Task: estimate the DFT-LDA result for Zn and Si co-doped wurtzite AlN (16.7% and 16.7% of cation sites, respectively) ((0001)-oriented film at 0% biaxial strain, single Al₃₂Zn₈Si₈N₄₈ special quasirandom structure) (remark: the same calculation in r2SCAN+rVV10 missed its lab check).
Answer: thickness coupling coefficient kt² 4.9 %

Task: estimate the r2SCAN meta-GGA result for an O atom (bonded to 1 In and 3 Ga; 2.82 Å from the defect) at an O vacancy holding two H (charge 0; as two H on metals; the missing O was bonded to 1 In and 2 Ga; nearest metals Ga at 2.1 Å, Ga at 2.4 Å, In at 2.5 Å, Ga at 2.9 Å and Ga at 3.3 Å) in amorphous In-Ga-Zn oxide (In:Ga:Zn = 1:4:1) (remark: such values missed their lab check; a learned potential made the glass; the sign means little, as η is near 1).
Answer: ¹⁷O quadrupolar coupling constant C_Q 2.56 MHz and quadrupole asymmetry parameter η 0.91

Q: What does DFT (PBEsol) give for rs-AlN with 33.3 cation% Cr (zero external stress, random alloy modelled by one Al₃₂Cr₁₆N₄₈ SQS) (remark: the same calculation in HSE06 missed its lab check; a structure wasn't relaxed in its final electronic state; an electronic state is unsure)?
A: The theoretical bandgap (counting any defect levels) is 0.61 eV.

Task: estimate the r2SCAN meta-GGA result for wurtzite Al0.67Sc0.33N with Gd on 16.7% of the cation sites (stress-free, one quasi-random Al24Sc16Gd8N48 cell) (remark: the same calculation in r2SCAN+rVV10 missed its lab check).
Answer: basal-plane high-frequency permittivity ε∞,11, 3 ∥ c 5.50 and εzz^∞ (z ∥ c) 5.67